DFT results

## Ca2ZnNAs (P21/m, #11)
PBEsol results
calculated smallest direct gap: 0.900 eV

## YAgSe2 (yttrium silver selenide) (C2/m, #12), +0.5% equibiaxial strain in (010)
LDA results
energy relative to the unstrained structure: 0.348 meV atom⁻¹
average in-plane stress (σxx + σyy)/2 (tensile > 0): 0.443 GPa